Computed values

| Compound | Space group | System | Functional | Remark | Result |
|---|---|---|---|---|---|
| Cd2Al2S2Se3 | P-3m1 | - | r2SCAN meta-GGA | doubtful: it includes the strain energy of another functional's geometry | ΔHf -0.93 eV/atom |
| InBF4 | I-42m | - | GGA-PBEsol | - | elastic stiffness coefficient c13 11.64 GPa; elastic stiffness coefficient c33 37.99 GPa; elastic stiffness coefficient c44 0.36 GPa; ν (Hill average) 0.423 |
| CaAl2O4 | P2_1/m | under uniaxial strain of +2.4% in the [100] direction | r2SCAN meta-GGA | - | low-frequency dielectric constant 10.3 |
| RbBiSe2 | R-3m | - | GGA-PBEsol | - | G_Hill 19.86 GPa; polycrystalline Young's modulus (Hill) 50.18 GPa; elastic stiffness coefficient c11 64.49 GPa; elastic stiffness coefficient c12 17.90 GPa; elastic stiffness coefficient c13 23.79 GPa |
| Ti3C2V | P63/mmc | - | SevenNet-0 (machine-learned potential) | - | G_Hill 54.07 GPa; polycrystalline Young's modulus (Hill) 142.9 GPa; elastic stiffness coefficient c11 298.6 GPa; elastic stiffness coefficient c12 107.7 GPa; elastic stiffness coefficient c13 71.36 GPa; elastic stiffness coefficient c33 167.4 GPa |
| Na4Br2IClF4 | Amm2 | - | GGA-PBEsol | - | G_Hill 11.67 GPa; polycrystalline Young's modulus (Hill) 29.26 GPa; ν (Hill average) 0.254; isotropic aggregate VP 3.249 km s⁻¹; aggregate shear-wave velocity VS 1.865 km s⁻¹ |
| ordered Cd0.25Zn0.75S0.25Se0.75 | Cm | - | Stillinger-Weber (force field) | without LO-TO splitting | highest optical phonon frequency at Γ 430 1/cm |
| Hf2ZrTiS4Se4 | C2/m | - | MS1 | - | harmonic average of the effective mass of holes over crystal directions 0.265 m_e |